Simulation summary

compound; symmetry; system; method; remark; result
gas-phase reaction Si(OiPr)4 + HF → SiF(OiPr)3 + iPrOH; -; -; transition-state theory on ωB97M(2)//PBE0-D3(BJ); "not checked against measurements; the barrier from the reactants' complex may be much higher"; "log10 of the rate per molecule in s⁻¹ under 100 Pa of the co-reactant (200 °C) -3.9; log10 of the rate per molecule in s⁻¹ under 100 Pa of the co-reactant (300 °C) -2.7; log10 of the rate per molecule in s⁻¹ under 100 Pa of the co-reactant (400 °C) -1.9"
TiB2; P6/mmm; Mo_i; PBEsol on r2SCAN geometries; "not checked against measurements; may not be converged with the cell's size; it pushes an atom of Ti off its site"; solution energy (against bulk Mo) 12.46 eV
Y-doped wurtzite AlN with Y on 8.33% of cation sites; -; (0001) film, ε_xx = ε_yy = -2%, single SQS cell (Al44Y4N48); PBEsol; the same calculation in r2SCAN+rVV10 missed its lab check; "optical permittivity perpendicular to c 4.82; optical permittivity along c 5.05"
tetragonal (P42/nmc) ZrO2 with Mg on 6.25% of the cation sites and compensating vacancies on 3.12% of the O sites; -; clamped to the polar phase's (111) plane at +2% biaxial strain, in its own lowest orientation, one quasi-random Zr30Mg2O62 cell; r2SCAN; "not checked against measurements; the tetragonal cell is distorted, and is tetragonal only on average"; mean optical permittivity 4.88
CHCHCHCHCHC(a) → CHCHCCHCHC(a) + H(a) on the Co(0001) facet; -; -; RPBE//rev-vdW-DF2; -; activation barrier from the adsorbed reactant 0.78 eV
aqueous cleavage of the Al-O bond of [Al(OH)(H2O)4-OH2]²⁺ by water; -; neat H₂O, water-exchange pathway, 3 added explicit H₂O; ωB97M-V/SMD//B3LYP-D4; "this method missed its lab check; the change with temperature is unreliable; continuum solvation is poor at so high a charge; ωB97M-V's barriers on metals are below measured ones"; "Gibbs energy barrier at 80 °C (largest rise from the reactants or any minimum reached first) 30.8 kJ/mol; log10 of the Eyring rate per bond in s⁻¹ (80 °C, in pure water) 8.3; Gibbs energy barrier at 160 °C (largest rise from the reactants or any minimum reached first) 36.5 kJ/mol; log10 of the Eyring rate per bond in s⁻¹ (160 °C, in pure water) 8.6"
gas-phase dissociative electron attachment e⁻ + GaMe2(OCH2CF3) → GaMe2 + OCH2CF3⁻; -; -; B2GP-PLYP-D3(BJ)//ωB97X-D3(BJ); not checked against measurements; thermochemical threshold energy at 0 K 1.90 eV
gas-phase dissociation La(OMe)⁻ → La + OCH3⁻; -; -; ωB97M-V//ωB97X-D3(BJ); "not checked against measurements; an atom's spin-orbit lowering may be too small"; dissociation energy at 0 K 3.77 eV
substitutional N at the O site in amorphous InGaZnO4 quenched at 270 K/ps; -; O site originally coordinated by two Ga (1.87, 1.92 Å), one In (2.18 Å) and one Zn (2.22 Å); HSE06; "a learned potential made the glass; not checked against measurements, and a related check on crystals missed; the RPA puts such levels lower in energy; one site in one model; may include the glass's own relaxation"; transition level below conduction band (+1/-1) 0.90 eV
the reaction SiH3OCH(CH3)2* → SiH2OCH(CH3)2* + H* on Si-terminated C54-TiSi2(111); -; -; rev-vdW-DF2; this method missed its lab check; "activation barrier from the adsorbed reactant 0.12 eV; energy of the transition state relative to the gas-phase reactant -0.59 eV"
pristine W(110); -; "reaction Mo(CO)6 → Mo(CO)5* + CO* at a full inhibitor layer of butylamine (bound by BuNH2 → C4H10N* + ½ H2; 6.1 per nm²), less one molecule per cell,, A = 1.48 nm² per cell"; r2SCAN+rVV10; "not checked against measurements; the inhibitors move aside, over an unknown barrier"; reaction energy (from the separated reactants to the adsorbed products) -1.46 eV
gaseous In(MeCp)⁻; -; doublet, anion of: (methylcyclopentadienyl)indium; ωB97X-D3(BJ); "more diffuse functions might bind the anion more; the ion is at best metastable"; "Hirshfeld charge on the In atom -0.29 e; Hirshfeld charge on the methylcyclopentadienyl ligand -0.71 e; Hirshfeld spin population on the In atom 0.85; Hirshfeld spin population on the methylcyclopentadienyl ligand 0.15"